Computed values

Within r²SCAN+rVV10, N-adsorbed Si(100) (θ = 3.4 N/nm², clean starting surface: p(2×2), buckled dimers) (1.18 nm² surface cell) (remark: a rebuilt layer, which a real surface needn't reach) is found to have a Bader charge averaged over added nitrogen atoms that each bind 3 Si and sit over 0.6 Å below one or more of those of -2.35 e and an avg. N-Si bond length (added N bonded to 3 Si, ≥1 of them over 0.6 Å above it) of 1.759 Å. Cd dissolved in MoP (P-6m2, no. 187) (chemical-potential range limited by precipitation of the pure elements or by vacancies forming spontaneously, without other compounds as competing phases) was studied in optB86b-vdW on r²SCAN geometries (remark: the same calculation in r2SCAN missed its lab check), where its activation energy for P-vacancy-mediated diffusion at equilibrium under Mo-rich conditions, referenced to the most stable site equals 3.52 eV and its P-rich equilibrium activation enthalpy of diffusion via V_P, with its most stable site as the zero of energy equals 6.41 eV. Within rev-vdW-DF2 on r²SCAN+rVV10 geometries, the reaction Sn-O + HF → Sn-F + H-O of one molecule with one Sn-O bond in amorphous phase of ZnSnO3 (average of 3 typical bonds) (remark: the same calculation in r2SCAN+rVV10 missed its lab check on reaction energies; a learned potential made the glass; the search is unsure in glasses with a metal; many such bonds gave no path; at some sites the attacked bond doesn't fully break; at some sites it includes a lasting rearrangement of the glass) is found to have an E(product) − E(empty glass) − E(free molecule) of -0.12 eV. Within HSE06, C on O's site next to Li on Ga's site in β-Ga2O3 (C2/m) (charge +1, spin 1/2, on the Ga site with 6 O at a mean 2.00 Å and the O site with 4 Ga at a mean 2.01 Å, about Cs symmetry, nucleus: Ga with 3 O at 1.83 to 1.84 Å and 1 C at 2.01 Å, 2.01 Å from the atom with the most spin) (remark: this charge is never the stable one; the isotropic part lacks core polarization) is found to have a gallium-69 hyperfine parameter along the principal axis of weakest coupling of 375 MHz, a ⁶⁹Ga A-tensor eigenvalue of intermediate magnitude of 378 MHz and a ⁶⁹Ga principal hyperfine coupling constant (largest in magnitude) of 432 MHz. Within TASK on r²SCAN geometries, InP (F-43m) at 6.25% Hg occupancy of the In site (1.2×10²¹ Hg atoms per cm³) (regular array of uncharged dopant atoms, r2SCAN+rVV10-optimized cell of the undoped host, spin-orbit effects omitted) (remark: not checked against measurements) is found to have a penetration of the Fermi level into the valence band of the impurity-free host with as many holes in a uniform negative background of 0.283 eV. Within r2SCAN, tin interstitial migration in θ-Al2O3 (path: the lowest for long-range travel along one line, charge 0) (remark: a rival form or path lies close; not checked against measurements) is found to have a minimum eigenvalue of ΔP_ij = P_ij(saddle) − ⟨P_ij(ground state)⟩, averaged over orientations, P being the elastic dipole tensor (positive for expansion) of -2.6 eV, an intermediate principal value of the saddle-point elastic dipole tensor relative to the orientation-averaged ground state (positive = expansive) of 5.1 eV and a max. principal value of the migration dipole tensor, transition state minus orientational average of the ground state (> 0 for expansion) of 9.3 eV. Se on C's site in C (Fd-3m) (charge +1, spin 1/2, about Cs symmetry, nucleus: C with 4 C at 1.54 to 1.57 Å, 2.95 Å from the atom with the most spin, mean of 2 alike) was studied in HSE06, where its smallest-magnitude principal value of the ¹³C hyperfine tensor equals 36.7 MHz, its ¹³C hyperfine principal value A_2 (intermediate in magnitude) equals 37.2 MHz, its principal ¹³C hyperfine coupling constant of largest magnitude equals 39.8 MHz and its core polarisation term of the ¹³C isotropic HFCC equals 0.12 MHz. BAs (F-43m, no. 216) (compression ∥ [110], all other σ_ij = 0) was studied in r2SCAN, where its relative volume change at 12% compressive strain equals -9.5 %, its relative volume change at 14% compressive strain equals -11.1 %, its relative volume change at 16% compressive strain equals -12.4 %, its relative volume change at 18% compressive strain equals -13.5 %, its relative volume change at 18.5% compressive strain equals -13.6 % and its relative volume change at 20% compressive strain equals -14.0 %.